r2SCAN predicts that Pd2Al13 in I4/m has a mean interband contribution to Im ε between 800 and 2500 nm of 95.6, a mean absorption cross section per unit volume of a small sphere in water at wavelengths from 700 to 1350 nm of 1.63 μm² per μm³ and a mean absorption cross section per unit volume of a small sphere in water at wavelengths from 400 to 700 nm of 6.5 μm² per μm³.
r2SCAN predicts that ZrTi2N in Cmmm has a mean interband contribution to Im ε between 800 and 2500 nm of 32.2, a mean absorption cross section per unit volume of a small sphere in water at wavelengths from 700 to 1350 nm of 4.02 μm² per μm³ and a mean absorption cross section per unit volume of a small sphere in water at wavelengths from 400 to 700 nm of 17.0 μm² per μm³.
r2SCAN gives YNi3Si2 in P6/mmm a mean interband contribution to Im ε between 800 and 2500 nm of 21.2, a mean absorption cross section per unit volume of a small sphere in water at wavelengths from 700 to 1350 nm of 8.2 μm² per μm³ and a mean absorption cross section per unit volume of a small sphere in water at wavelengths from 400 to 700 nm of 16.0 μm² per μm³.
r2SCAN gives Hf3TaN2 in Cmcm a mean interband contribution to Im ε between 800 and 2500 nm of 22.4, a mean absorption cross section per unit volume of a small sphere in water at wavelengths from 700 to 1350 nm of 7.7 μm² per μm³ and a mean absorption cross section per unit volume of a small sphere in water at wavelengths from 400 to 700 nm of 14.7 μm² per μm³.
r2SCAN predicts that Y12Co6Cu in Im-3 has a mean interband contribution to Im ε between 800 and 2500 nm of 33.5, a mean absorption cross section per unit volume of a small sphere in water at wavelengths from 700 to 1350 nm of 5.0 μm² per μm³ and a mean absorption cross section per unit volume of a small sphere in water at wavelengths from 400 to 700 nm of 15.1 μm² per μm³.
r2SCAN gives Er5Ni3Al3Ge4 in Pmmn a mean interband contribution to Im ε between 800 and 2500 nm of 27.8, a mean absorption cross section per unit volume of a small sphere in water at wavelengths from 700 to 1350 nm of 4.3 μm² per μm³ and a mean absorption cross section per unit volume of a small sphere in water at wavelengths from 400 to 700 nm of 12.8 μm² per μm³.
r2SCAN predicts that Ta2Si in I4/mcm has a mean interband contribution to Im ε between 800 and 2500 nm of 31.8, a mean absorption cross section per unit volume of a small sphere in water at wavelengths from 700 to 1350 nm of 5.3 μm² per μm³ and a mean absorption cross section per unit volume of a small sphere in water at wavelengths from 400 to 700 nm of 10.9 μm² per μm³.
r2SCAN gives Tb3Co2Ge7 in Cmmm a mean interband contribution to Im ε between 800 and 2500 nm of 28.3, a mean absorption cross section per unit volume of a small sphere in water at wavelengths from 700 to 1350 nm of 5.28 μm² per μm³ and a mean absorption cross section per unit volume of a small sphere in water at wavelengths from 400 to 700 nm of 12.1 μm² per μm³.
r2SCAN+rVV10 gives Ba2ZnIn7 in P4mm a mean interband contribution to Im ε between 800 and 2500 nm of 26.5, a mean absorption cross section per unit volume of a small sphere in water at wavelengths from 700 to 1350 nm of 4.9 μm² per μm³ and a mean absorption cross section per unit volume of a small sphere in water at wavelengths from 400 to 700 nm of 11.9 μm² per μm³.
r2SCAN predicts that Ta2Cr2C3 in C2/m has a mean interband contribution to Im ε between 800 and 2500 nm of 40.2, a mean absorption cross section per unit volume of a small sphere in water at wavelengths from 700 to 1350 nm of 4.4 μm² per μm³ and a mean absorption cross section per unit volume of a small sphere in water at wavelengths from 400 to 700 nm of 13.3 μm² per μm³.
r2SCAN gives Hf2CuGa3 in Cm a mean interband contribution to Im ε between 800 and 2500 nm of 31.3, a mean absorption cross section per unit volume of a small sphere in water at wavelengths from 700 to 1350 nm of 5.7 μm² per μm³ and a mean absorption cross section per unit volume of a small sphere in water at wavelengths from 400 to 700 nm of 11.9 μm² per μm³.
r2SCAN predicts that gamma-ZrH has a mean interband contribution to Im ε between 800 and 2500 nm of 23.1, a mean absorption cross section per unit volume of a small sphere in water at wavelengths from 700 to 1350 nm of 6.1 μm² per μm³ and a mean absorption cross section per unit volume of a small sphere in water at wavelengths from 400 to 700 nm of 16.6 μm² per μm³.
r2SCAN predicts that ScNiBC in P4/nmm has a mean interband contribution to Im ε between 800 and 2500 nm of 27.9, a mean absorption cross section per unit volume of a small sphere in water at wavelengths from 700 to 1350 nm of 5.4 μm² per μm³ and a mean absorption cross section per unit volume of a small sphere in water at wavelengths from 400 to 700 nm of 14.7 μm² per μm³.
r2SCAN gives Nd3ZnO in Cmcm a mean interband contribution to Im ε between 800 and 2500 nm of 34.4, a mean absorption cross section per unit volume of a small sphere in water at wavelengths from 700 to 1350 nm of 5.6 μm² per μm³ and a mean absorption cross section per unit volume of a small sphere in water at wavelengths from 400 to 700 nm of 24.6 μm² per μm³.
r2SCAN predicts that Pt3Si2 in Cmcm has a mean interband contribution to Im ε between 800 and 2500 nm of 20.5, a mean absorption cross section per unit volume of a small sphere in water at wavelengths from 700 to 1350 nm of 5.7 μm² per μm³ and a mean absorption cross section per unit volume of a small sphere in water at wavelengths from 400 to 700 nm of 15.8 μm² per μm³.
r2SCAN gives RhPd2Be3 in P4/mmm a mean interband contribution to Im ε between 800 and 2500 nm of 18.5, a mean absorption cross section per unit volume of a small sphere in water at wavelengths from 700 to 1350 nm of 6.1 μm² per μm³ and a mean absorption cross section per unit volume of a small sphere in water at wavelengths from 400 to 700 nm of 16.9 μm² per μm³.